Simulation summary

ScRh₆Ge₄ in P-6m2, hexagonal by r2SCAN → ε″ (interband, 3 eV) 14, ε″ (interband, 5 eV) 9.6